Calculated properties

## Al16Rh7Ti6 (Fm-3m, cubic), Co at the Rh position (Co_{Rh}) (site 1 of 2), 1/7 substitution
DFT-r2SCAN results
energy of substitution: 1.4 eV

## InPdHf (P31m, trigonal), Pb at the In position (Pb_{In}), 1/9 substitution
DFT (LDA) results
remark: doubtful: it includes the strain energy of another functional's geometry
energy of substitution: 0.6 eV

## InZn3Ca2 (Cm, monoclinic), Hg at the In position (Hg_{In}), 1/4 substitution
optB88-vdW results
remark: doubtful: it includes the strain energy of another functional's geometry
energy of substitution: -0.3 eV

## Hf2PbBaO6 (Amm2, orthorhombic), Nb at the Hf position (Nb_{Hf}), 1/6 substitution
DFT-r2SCAN results
remark: doubtful
energy of substitution: 3.4 eV

## kesterite Cu2ZnGeS4 (I-4), Re substituting for Cu (site 1 of 2), 1 in 10
BEEF-vdW results
remark: doubtful: it includes the strain energy of another functional's geometry
energy of substitution: 3.5 eV

## YPd3Ga4 (P4/mmm), Si substituting for Ga, 1 in 16
MACE-MPA-0 (machine-learned potential) results
energy of substitution: 0.0 eV

## Hf5Ge3 (P63/mcm, hexagonal), Sc at the Hf position (Sc_{Hf}) (8-fold site), 1/20 substitution
DFT-r2SCAN results
energy of substitution: -0.2 eV

## Ag2CdSiS4 (Pmn21), Ga substituting for Si, 1 in 4
PET-OMat-S (machine-learned potential) results
energy of substitution: 0.5 eV

## La3NTe3 (C2/m, monoclinic), O at the N position (O_{N}), 1/4 substitution
DFT-HSE06 results
remark: doubtful: it includes the strain energy of another functional's geometry
energy of substitution: -2.4 eV

## Al5Cu (P-3m1, trigonal), Pb at the Al position (Pb_{Al}) (site 3 of 3), 1/20 substitution
DFT-r2SCAN results
energy of substitution: 1.9 eV

## Mo2WZrS8 (P3m1, trigonal), La at the Zr position (La_{Zr}), 1/4 substitution
r²SCAN+rVV10 results
energy of substitution: 2.3 eV

## 1T'-TaTe2 (C2/m, monoclinic), Hf at the Ta position (Hf_{Ta}) (site 1 of 2), 1/9 substitution
HSE06+D3(BJ) results
remark: doubtful: it includes the strain energy of another functional's geometry
energy of substitution: -1.0 eV

## kesterite ZnCu2GeTe4, Ga at the Ge position (Ga_{Ge}), 1/5 substitution
DFT-r2SCAN results
energy of substitution: -1.0 eV

## delafossite CuScO2 (R-3m, rhombohedral), Rh at the Cu position (Rh_{Cu}), 1/13 substitution
r²SCAN+D3(BJ)-ATM results
energy of substitution: 2.1 eV

## 6R-TaSe2 (R3m), Mg substituting for Ta (site 1 of 2), 1 in 8
rVV10 results
energy of substitution: 0.1 eV

## ordered HgS0.5Se0.5 (I-42d, tetragonal), As at the Se position (As_{Se}), 1/10 substitution
MACE-MPA-0+D3(BJ) (machine-learned potential) results
energy of substitution: 1.0 eV

## Al8C3N4 (R-3m), Mg substituting for Al (next to 3 C), 1 in 24
DFT (LDA) results
remark: doubtful: it includes the strain energy of another functional's geometry
energy of substitution: 3.4 eV

## Sn2MnHf6 (P-62m, hexagonal), Bi at the Sn position (Bi_{Sn}), 1/6 substitution
BLYP results
remark: doubtful: it includes the strain energy of another functional's geometry
energy of substitution: 0.5 eV

## Zn4Hg2S3Se3 (P1, triclinic), Bi at the S position (Bi_{S}) (site 2 of 3), 1/6 substitution
DFT-HSE06 results
energy of substitution: 2.7 eV

## Pt7Ti (C2/m, monoclinic), Ta at the Ti position (Ta_{Ti}), 1/4 substitution
r²SCAN+SOC results
remark: doubtful: it includes the strain energy of another functional's geometry
energy of substitution: 0.6 eV

## Zn4Mg4S5Te3 (P3m1, trigonal), P at the S position (P_{S}) (site 3 of 5), 1/15 substitution
r²SCAN+D4 results
energy of substitution: 2.2 eV

## tungstenite (WS2) (P63/mmc, hexagonal), Sn at the S position (Sn_{S}), 1/16 substitution
OFR2 results
remark: doubtful: it includes the strain energy of another functional's geometry
energy of substitution: 3.5 eV

## Zn8PtCa3 (R-3m, rhombohedral), In at the Zn position (In_{Zn}) (6-fold site), 1/32 substitution
vdW-DF-cx results
remark: doubtful: it includes the strain energy of another functional's geometry
energy of substitution: 0.4 eV

## S (P32, trigonal), substitutional Be (Be_{S}) (site 1 of 2), 1/27 substitution
r²SCAN+D3(BJ) results
energy of substitution: -0.1 eV

## La2YSb2 (P4/mbm), Si substituting for Sb, 1 in 16
SG4 results
remark: doubtful: it includes the strain energy of another functional's geometry
energy of substitution: 0.9 eV

## InAlSe2 (I4/mcm), Cl substituting for Se, 1 in 16
DFT-PBEsol results
energy of substitution: -0.4 eV

## GeS2 (P42/nmc, tetragonal), Br at the S position (Br_{S}), 1/16 substitution
LDA+SOC results
remark: doubtful: it includes the strain energy of another functional's geometry
energy of substitution: 0.7 eV

## PdSrP (P213, cubic), Ag at the Pd position (Ag_{Pd}), 1/8 substitution
r²SCAN+rVV10 results
energy of substitution: 1.3 eV

## Sc3InS6 (R3), As substituting for S (site 2 of 2), 1 in 24
DFT-PBEsol results
energy of substitution: 2.6 eV

## CuCNS (P63mc), Se substituting for N, 1 in 8
DFT-PBEsol results
energy of substitution: 3.2 eV

## Ir6Sc2B (Fm-3m, cubic), Y at the Sc position (Y_{Sc}), 1/8 substitution
DFT-PBEsol results
energy of substitution: 0.6 eV

## TaSi2 (P3112, trigonal), W at the Si position (W_{Si}), 1/18 substitution
DFT-r2SCAN results
energy of substitution: 2.5 eV